Calculated properties

crystal, symmetry, system, method, remark, result
zinc blende SiGe, -, "iridium atom occupying a silicon lattice site, an ordered alloy, charge 0, spin 1/2, about C3v symmetry, nucleus: Ge with 4 Si at 2.40 Å, 5.99 Å from the atom with the most spin, mean of 3 alike", DFT-HSE06, the isotropic part lacks core polarization, isotropic hyperfine coupling A_iso of the ⁷³Ge nucleus -8.87 MHz; ⁷³Ge axial hyperfine parameter b (defined by A∥ = a + 2b) -1.32 MHz
bare Al(111), -, "reaction GaMe3 → GaMe2* + Me* (dissociative adsorption), 1.10 nm² cell", transition-state theory on rev-vdW-DF2//r2SCAN+rVV10, r2SCAN+rVV10 missed its lab check on barriers, "lg(r/s⁻¹) per free surface site, gas → TS, 1 Torr, 300 °C 4.2; lg(r/s⁻¹) per free surface site, gas → TS, 1 Torr, 400 °C 3.7"
interstitial Y atom in hydrogenated amorphous silicon containing 10 at.% hydrogen, -, "charge state q = +2, electron chemical potential at midgap, average over the cells' most stable sites", HSE06 on r2SCAN geometries, not checked against measurements; a learned potential made the glass; charge or spin leaves the guest in some cells; the glass settled further in some cells, solution energy referenced to the isolated Y atom -4.86 eV
HfO2, Pca21, "Al on Hf's site next to Sc on Hf's site, charge -1, spin 1/2, about C1 symmetry, nucleus: O with 1 Sc at 2.04 Å and 2 Hf at 2.09 to 2.15 Å, 2.81 Å from the atom with the most spin", r2SCAN on HSE06 geometries, this charge is never the stable one; the electron may be partly the host's own, ¹⁷O quadrupolar coupling constant C_Q 1.47 MHz; atomic spin population (Voronoi partitioning) 0.043 electrons